First-principles data

Ti at the Σ5 (310)[001] symmetric tilt grain boundary in fcc Al (one solute atom per 1.01 nm²) was studied in r2SCAN (remark: only its sign was checked against measurements; may depend on the cell's size), where its Rice-Wang change in work of separation per solute atom, solute at its most stable site on either fracture surface (negative if embrittling) equals -0.08 eV and its change in the Griffith work of interfacial separation due to the solute (most stable site on either fracture surface) equals -0.01 J m-2.
Within r2SCAN, interstitial N at the metastable form of the coincidence interface of Si-terminated NiSi2(111) with O-terminated α-quartz SiO2(0001) (one solute atom per 0.88 nm², matched at 7:4 surface cells, rotated by 19.1°, SiO2 strained by 2.4% and 2.4%) (remark: this method missed its lab check; an idealized interface, with no sites tried inside the SiO2; the partner has distorted; the clean interface may be only metastable; the fracture surfaces are metastable; the conductor would break within itself first; the bare oxygen-rich face may have a lower form) is found to have a Rice-Wang change in work of separation per solute atom, solute on the NiSi2 fracture surface (negative if embrittling) of -0.19 eV and a ΔW_sep (solute on the NiSi2 fracture surface) of -0.03 J m-2.
Within RPBE, Ag at the Mo(110)/TiN(111) coincidence interface with Ti-terminated TiN (solute coverage 1 atom per 0.98 nm², 14:13 coincidence cell, 0.8° rotation, TiN strained 0.2% and -2.7%) (remark: the same calculation in r2SCAN missed its lab check; an idealized interface, with no sites tried inside the TiN) is found to have a solute-induced change in the work of separation per solute atom in the Rice-Wang model, solute on the Mo side after fracture (negative = embrittling) of -1.02 eV.
Within PBEsol, Al at the Σ3 (112)[1-10] symmetric tilt grain boundary in bcc Mo (one solute atom per 0.73 nm²) (remark: only its sign in r2SCAN was checked against measurements) is found to have a Rice-Wang change in work of separation per solute atom, solute at its most stable site on either fracture surface (negative if embrittling) of -0.83 eV.
Within r2SCAN, F segregant at the Ti-terminated Rh(111)/TiN(111) coincidence interface (solute coverage 1 atom per 1.00 nm², 16:13 coincidence cell, 13.9° rotation, TiN strained -0.4% and -0.4%) (remark: this method missed its lab check; an idealized interface, with no sites tried inside the TiN; the conductor would break within itself first) is found to have a Rice-Wang change in work of separation per solute atom, solute on the TiN fracture surface (negative if embrittling) of -4.16 eV and a ΔW_sep (solute on the TiN fracture surface) of -0.67 J m-2.
sigma-5 (310)[001] symmetric tilt grain boundary in fcc Cu with Ru impurity (1 solute atom per 0.81 nm²) was studied in RPBE (remark: only its sign in r2SCAN was checked against measurements), where its Δ(2γ_int) per solute atom in the Rice-Wang model, solute in the as-cleaved position (negative = embrittling) equals 0.84 eV.
Within RPBE, As_Si at the (103)[010] symmetric tilt grain boundary in C11b MoSi2 (1 solute atom per 0.99 nm²) (remark: not checked against measurements) is found to have a Rice-Wang change in work of separation per solute atom, solute at its most stable site on either fracture surface (negative if embrittling) of -1.29 eV.
sigma-5 (310)[001] symmetric tilt grain boundary in fcc Ag with S impurity (1 solute atom per 1.07 nm²) was studied in RPBE (remark: only its sign in r2SCAN was checked against measurements), where its Δ(2γ_int) per solute atom in the Rice-Wang model, solute in the as-cleaved position (negative = embrittling) equals -0.78 eV.
Mn substitution for Cu at the (101)[010] symmetric tilt GB in CuAl2 (θ phase) (1 solute atom per 0.92 nm²) was studied in r2SCAN (remark: not checked against measurements; a lower structure of the clean boundary exists), where its Rice-Wang change in work of separation per solute atom, solute at its most stable site on either fracture surface (negative if embrittling) equals 0.02 eV, its change in the Griffith work of interfacial separation due to the solute (most stable site on either fracture surface) equals 0.00 J m-2 and its fracture-surface segregation energy, lowest over the sites of both surfaces, relative to substitutional solute in bulk CuAl2 (negative = attractive) equals -0.02 eV.
interstitial F at the Σ5 (310)[001] symmetric tilt grain boundary in CsCl-type IrAl (one solute atom per 0.85 nm²) was studied in PBEsol (remark: not checked against measurements), where its Rice-Wang change in work of separation per solute atom, solute at its most stable site on either fracture surface (negative if embrittling) equals -2.49 eV.
B substituting for Si at the coincidence interface of B20 CoSi(001) with Ta-terminated WC-type TaN(0001) (solute coverage 1 atom per 1.54 nm², 8:21 coincidence cell, 0° rotation, TaN strained -0.5% and -1.5%) was studied in RPBE (remark: the same calculation in r2SCAN missed its lab check; an idealized interface, with no sites tried inside the TaN; the interface was relaxed in a higher electronic state; the host has moments that may be an artifact; the conductor would break within itself first), where its Rice-Wang change in work of separation per solute atom, solute on the TaN fracture surface (negative if embrittling) equals 1.96 eV.
interstitial C at the (110) twin boundary in NiSi with the MnP structure (1 solute atom per 0.68 nm²) was studied in r2SCAN (remark: not checked against measurements; the fracture surfaces are metastable), where its Rice-Wang change in work of separation per solute atom, solute at its most stable site on either fracture surface (negative if embrittling) equals -1.05 eV, its change in the Griffith work of interfacial separation due to the solute (most stable site on either fracture surface) equals -0.25 J m-2 and its surface binding energy of the solute with respect to an interstitial site in bulk NiSi, most stable site on either fracture surface, negative for binding equals -1.80 eV.
As substituting for Si at the coincidence interface of tetragonal WSi2(110) with Si-terminated 3C-SiC(111) (solute coverage 1 atom per 0.71 nm², 4:9 coincidence cell, 0.2° rotation, SiC strained -1.7% and -2.5%) was studied in r2SCAN (remark: this method missed its lab check; an idealized interface, with no sites tried inside the SiC; includes a transfer of charge that parted faces wouldn't have), where its Rice-Wang change in work of separation per solute atom, solute on the SiC fracture surface (negative if embrittling) equals -1.03 eV and its ΔW_sep (solute on the SiC fracture surface) equals -0.23 J m-2.
Within r2SCAN, Cu substituting for W at the (114)[1-10] symmetric tilt grain boundary in C11b WSi2 (one solute atom per 0.82 nm²) (remark: not checked against measurements) is found to have a Rice-Wang change in work of separation per solute atom, solute at its most stable site on either fracture surface (negative if embrittling) of -1.17 eV, a change in the Griffith work of interfacial separation due to the solute (most stable site on either fracture surface) of -0.23 J m-2 and a fracture-surface segregation energy, lowest over the sites of both surfaces, relative to substitutional solute in bulk WSi2 (negative = attractive) of -2.95 eV.
the Ru(0001)/bcc Ta(110) CSL heterointerface containing Al (area per solute 0.76 nm², surface cell ratio 6:5, relative rotation 19.5°, residual Ta strain 0.2% / -1.8%) was studied in r2SCAN (remark: this method missed its lab check; an idealized interface, with no sites tried inside the Ta; the conductor would break within itself first), where its solute-induced change in the work of separation per solute atom in the Rice-Wang model, solute on the Ta side after fracture (negative = embrittling) equals 0.84 eV and its change in work of separation per unit area (solute on the Ta fracture surface) equals 0.18 J m-2.
Within RPBE, Mo substituting for Ni at the Σ5 (310)[001] symmetric tilt grain boundary in CsCl-type NiAl (one solute atom per 0.78 nm²) (remark: not checked against measurements) is found to have a Rice-Wang change in work of separation per solute atom, solute at its most stable site on either fracture surface (negative if embrittling) of 0.35 eV.
C at the Mo(110)/bcc Ta(110) coincidence interface (area per solute 0.63 nm², surface cell ratio 9:8, relative rotation 19.5°, residual Ta strain 1.1% / 1.1%) was studied in PBEsol (remark: the same calculation in r2SCAN missed its lab check; an idealized interface, with no sites tried inside the Ta; an atom of the conductor has entered the other material), where its solute-induced change in the work of separation per solute atom in the Rice-Wang model, solute on the Mo side after fracture (negative = embrittling) equals -0.53 eV.
C at the coincidence interface of Cu(111) with Ta-terminated WC-type TaN(0001) (one solute atom per 0.66 nm², matched at 4:3 surface cells, rotated by 30°, TaN strained by -0.6% and -0.6%) was studied in PBEsol (remark: the same calculation in r2SCAN missed its lab check; an idealized interface, with no sites tried inside the TaN; the two sides sheared, so it depends on the coverage; the conductor would break within itself first), where its solute-induced change in the work of separation per solute atom in the Rice-Wang model, solute on the Cu side after fracture (negative = embrittling) equals 1.67 eV.
the Ir(111)/bcc Ta(110) CSL heterointerface containing Cl (area per solute 0.77 nm², surface cell ratio 6:5, relative rotation 19.5°, residual Ta strain 0.8% / -1.3%) was studied in r2SCAN (remark: this method missed its lab check; an idealized interface, with no sites tried inside the Ta; the conductor would break within itself first), where its solute-induced change in the work of separation per solute atom in the Rice-Wang model, solute on the Ir side after fracture (negative = embrittling) equals -4.18 eV and its change in work of separation per unit area (solute on the Ir fracture surface) equals -0.87 J m-2.
Within r2SCAN, interstitial O at the Σ3 (112)[1-10] symmetric tilt grain boundary in L12 Al3Sc (1 solute atom per 1.64 nm²) (remark: not checked against measurements; the host has moments that may be an artifact; the cut leaves faces that lie above the crystal's plain ones) is found to have a Rice-Wang change in work of separation per solute atom, solute at its most stable site on either fracture surface (negative if embrittling) of -0.38 eV, a change in the Griffith work of interfacial separation due to the solute (most stable site on either fracture surface) of -0.04 J m-2 and a surface binding energy of the solute with respect to an interstitial site in bulk Al3Sc, most stable site on either fracture surface, negative for binding of -1.59 eV.
Cl substituting for Si at the coincidence interface of B20 CoSi(001) with N-terminated TiN(111) (solute coverage 1 atom per 1.15 nm², 6:15 coincidence cell, 0° rotation, TiN strained 1.5% and -2.4%) was studied in RPBE (remark: the same calculation in r2SCAN missed its lab check; an idealized interface, with no sites tried inside the TiN; the host has moments that may be an artifact; the interface was relaxed in a higher electronic state), where its Rice-Wang change in work of separation per solute atom, solute on the CoSi fracture surface (negative if embrittling) equals -2.89 eV.
Within PBEsol, interstitial C at the Si-terminated CoSi2(111)/N-terminated WC-type TaN(0001) coincidence interface (solute coverage 1 atom per 0.86 nm², 7:12 coincidence cell, 10.9° rotation, TaN strained -2.2% and -2.2%) (remark: the same calculation in r2SCAN missed its lab check; an idealized interface, with no sites tried inside the TaN; a lower structure may exist; the clean interface may be only metastable; a lower, rearranged form isn't counted; the conductor would break within itself first; the fracture surfaces are metastable) is found to have a Rice-Wang change in work of separation per solute atom, solute on the CoSi2 fracture surface (negative if embrittling) of 1.83 eV.
interfacial B at coincident Mo(110)/3C-SiC(111) (Si-terminated) (solute coverage 1 atom per 0.84 nm², 6:5 coincidence cell, 19.5° rotation, SiC strained 2.3% and 0.2%) was studied in RPBE (remark: the same calculation in r2SCAN missed its lab check; an idealized interface, with no sites tried inside the SiC; includes a transfer of charge that parted faces wouldn't have), where its Rice-Wang change in work of separation per solute atom, solute on the SiC fracture surface (negative if embrittling) equals -0.41 eV.
Within r2SCAN, F interstitial at the Σ3 (111)[1-10] symmetric tilt grain boundary in CsCl-type RuAl (1 solute atom per 0.62 nm²) (remark: not checked against measurements; the fracture surfaces are metastable) is found to have a Rice-Wang change in work of separation per solute atom, solute at its most stable site on either fracture surface (negative if embrittling) of -2.88 eV, a change in the Griffith work of interfacial separation due to the solute (most stable site on either fracture surface) of -0.75 J m-2 and a surface binding energy of the solute with respect to an interstitial site in bulk RuAl, most stable site on either fracture surface, negative for binding of -5.30 eV.